Computed values

| compound | system | method | remark | shortest chlorine–hafnium distance, from the molecule to the surface [Å] | minimum Hf(molecule)–S(inhibitor) distance [Å] | Δz of the precursor's Hf from the undisturbed layer's top heavy atom, positive above it [Å] | Bader charge of the adsorbate [e] |
|---|---|---|---|---|---|---|---|
| amorphous HfO2 with 6.7 OH per nm² | HfCl4 adsorbed on a full inhibitor layer of CF3C2H4SH (bound by CF3C2H4SH + OH* → C3H4SF3* + H2O; 3.3 per nm²), 1.19 nm² cell | r2SCAN+rVV10 | one patch of a glass that a learned potential made | 2.83 | 2.78 | -2.7 | -0.11 |